{"compound": "MoNi5Al4", "space_group": "P4/mmm", "system": "+0.5% biaxial strain in the (001) plane", "method": "LDA", "DOS within ~0.2 eV of EF [states/eV per atom]": 0.606}
{"compound": "C10H14MgN4O8", "space_group": "P-1", "system": "pressurized to 3 GPa", "method": "rVV10", "remark": "doubtful", "electron effective mass m* [m_e]": 2.35}
{"compound": "InIrLiNb", "space_group": "F-43m", "method": "HSE06", "cell volume per atom [Å3/atom]": 16}
{"compound": "H8SnSr2", "space_group": "C2/m", "system": "+2% (001) biaxial strain", "method": "TASK", "calculated energy gap [eV]": 3.4}